Simulation summary

Q: What does rVV10 give for ScZr$_{4}$Cu (P4/mmm)?
A: The E$_{form}$ is -0.05 eV atom⁻¹.